diamond cubic silicon, B_Si-Ga_Si, charge -1, spin 1/2, about C3v symmetry, nucleus: Si with 3 Si at 2.34 to 2.37 Å and 1 Ga at 2.43 Å, 3.96 Å from the atom with the most spin, mean of 3 alike
functional: r2SCAN on HSE06 geometries
remark: probably depends on the cell's size; the isotropic part lacks core polarization
²⁹Si Fermi contact term: -4.08 MHz
²⁹Si dipolar hyperfine coupling T (A∥ = a_iso + 2T): -2.46 MHz